First-principles data

Compound & Symmetry & System & Method & Remark & Result \\
\hline
monoclinic zirconia & P2$_{1}$/c & $\mathrm{V_{O}}$–$\mathrm{Al_{Zr}}$, global-minimum configuration found for each charge state & HSE06 & the supercell may bias an open shell's anisotropy; not checked against measurements & slope of the formation energy with tensile biaxial strain in the (001) plane (charge 0) 108 meV/%; slope of the formation energy with tensile strain under uniaxial stress along [100] (charge 0) 13 meV/% \\
bare RuAl(110) & - & Co atom (bonded to 6 C, and to 2 Al and 2 Ru of the surface) of intact adsorbed CoCp2, coverage 1.00 per nm² & PBEsol ΔSCF on r2SCAN+rVV10 geometries & its lab check passed, but had no case like this; partly dissociated, with a bond stretched by over 18%; its calibration, in a metal, may not carry over; at best metastable, as a reacted form is lower; less sure for a transition metal in a compound & core-level Co 2p3/2 binding energy (from the Fermi level, calibrated to one measured line) 778.64 eV \\
amorphous InGaZnO4 of low density (5.24 g/cm³) & - & In atom (bonded to 5 O; 2.74 Å from the defect) at interstitial H (charge +1; as a hydroxyl; nearest metals Zn at 2.6 Å, In at 2.6 Å, In at 2.7 Å, Zn at 2.9 Å and Zn at 3.1 Å) & LAK on r2SCAN geometries & such values missed their lab check, which had only other elements; a learned potential made the glass & quadrupole coupling C_Q of ¹¹⁵In 244 MHz \\
low quartz (silica) & - & $\mathrm{V_{O}}$–$\mathrm{Al_{Si}}$, charge 0, spin 1/2, about C1 symmetry, nucleus: O with 1 Si at 1.60 Å and 1 Al at 1.69 Å, 3.93 Å from the atom with the most spin & HSE06 & this charge is never the stable one & principal ¹⁷O hyperfine value (smallest in size) -11.8 MHz; principal ¹⁷O hyperfine value (middle in size) -11.9 MHz; principal ¹⁷O hyperfine value (largest in size) -18.7 MHz; core-polarization part of the isotropic ¹⁷O hyperfine coupling 1.46 MHz \\
clean molybdenum (110) surface & - & bis(dimethylamino)dimethylsilane adsorbed, supercell area of 1.12 nm² & r2SCAN+rVV10 & crowded by its periodic images & shortest distance from the molecule's N to the surface's Mo 2.25 Å; shortest distance from the molecule's Si to the surface's Mo 2.76 Å; shortest distance from the molecule's C to the surface's Mo 2.63 Å; elongation of the molecule's most stretched Si-N bond on adsorption 16 %; net Bader charge of the adsorbed molecule -0.75 e \\
clean ruthenium (0001) surface & - & reaction RuCp2 → C10H9Ru* + H* (by C-H scission; RuCp2 = bis(cyclopentadienyl)ruthenium), lateral cell area 1.01 nm², under 10 Pa of gas & transition-state theory on r2SCAN+rVV10 & this method missed its lab check on sticking probabilities; a higher saddle may lie on the way & log10 of the reverse rate constant in s⁻¹ (250 °C) 7.5; log10 of the reaction probability per collision (250 °C) 0.0 \\
Si$_{3}$N$_{4}$ in non-crystalline form & - & one He atom, at the TS, bottleneck of one cell, ring = 4 Si + 4 N, d(bottleneck center–nearest atom) = 1.85 Å in the unperturbed host, guest–host d$_{min}$ = 2.02 Å for He···N & r2SCAN+rVV10 & a learned potential made the glass & harmonic wavenumber of the guest with the glass held still (highest mode) 990 cm-1; harmonic wavenumber of the guest with the glass held still (2nd highest mode) 840 cm-1 \\
reaction Ta((CH3)3CNH)(NH2)* + H* → Ta(NH2)* + (CH3)3CNH2* on N-terminated ε-TaN(10-11) & - & - & harmonic transition-state theory on RPBE//rev-vdW-DF2 & - & log10 of the forward rate constant in s⁻¹ (200 °C, per site at unit coverages) -7.8; log10 of the forward rate constant in s⁻¹ (300 °C, per site at unit coverages) -4.0; log10 of the forward rate constant in s⁻¹ (400 °C, per site at unit coverages) -1.3; log10 of the backward rate constant in s⁻¹ (300 °C, per site at unit coverages) 4.4 \\